{"formula": "tetragonal KNiGe", "sg": "P4/nmm", "xc": "r²SCAN+rVV10", "density [g/cm³]": 4.19, "energy above competing phases [meV/atom]": 82, "cohesive energy [eV/atom]": 3.46, "states at Fermi level [per eV per atom]": 0.34}
{"formula": "Th2N2IBr", "sg": "P4mm", "xc": "r²SCAN+rVV10", "density [g/cm³]": 8.09, "energy above competing phases [meV/atom]": 7, "cohesive energy [eV/atom]": 6.36}
{"formula": "orthorhombic PbTiO₄", "sg": "P2₁2₁2", "xc": "r2SCAN", "density [g/cm³]": 7.42, "energy above competing phases [meV/atom]": 60, "cohesive energy [eV/atom]": 5.23}
{"formula": "tetragonal Ta₃Ni₄Sn₄", "sg": "I4̄2m", "xc": "r2SCAN", "density [g/cm³]": 10.00, "energy above competing phases [meV/atom]": 59, "cohesive energy [eV/atom]": 5.23, "states at Fermi level [per eV per atom]": 0.59}
{"formula": "tetragonal RhAuZn₂", "sg": "I4/mmm", "xc": "r2SCAN", "density [g/cm³]": 12.52, "cohesive energy [eV/atom]": 3.32, "states at Fermi level [per eV per atom]": 0.223}
{"formula": "RhSbO4", "sg": "I41md", "xc": "r²SCAN+rVV10", "density [g/cm³]": 7.20, "energy above competing phases [meV/atom]": -43, "cohesive energy [eV/atom]": 4.70}
{"formula": "hexagonal RaSrO₂", "sg": "P6₃/mmc", "xc": "r2SCAN", "density [g/cm³]": 7.25, "energy above competing phases [meV/atom]": 30, "cohesive energy [eV/atom]": 4.96}
{"formula": "4H-lead diiodide", "sg": "P6₃mc", "xc": "r²SCAN+rVV10", "density [g/cm³]": 6.01, "energy above competing phases [meV/atom]": -732, "cohesive energy [eV/atom]": 2.74, "expt.": "PbI2 (P-3m1): cohesive energy 1.97 eV per atom; PbI2 (hexagonal (brucite type), P-3m1): density 6.16 g/cm³"}
{"formula": "orthorhombic KSrYF₆", "sg": "Imm2", "xc": "r2SCAN", "density [g/cm³]": 3.92, "cohesive energy [eV/atom]": 5.41}
{"formula": "trigonal Mg₂GaB₃", "sg": "P3m1", "case": "spin polarisation off", "xc": "r2SCAN", "density [g/cm³]": 3.56, "cohesive energy [eV/atom]": 4.25, "states at Fermi level [per eV per atom]": 0.185}
{"formula": "tetragonal KScCl₂F₂", "sg": "P4/mmm", "xc": "r2SCAN", "density [g/cm³]": 2.37, "energy above competing phases [meV/atom]": 5, "cohesive energy [eV/atom]": 4.75}
{"formula": "cubic Y₂Pt₂O₇", "sg": "Fd3̄m", "xc": "r2SCAN", "density [g/cm³]": 8.55, "energy above competing phases [meV/atom]": -120, "cohesive energy [eV/atom]": 5.84}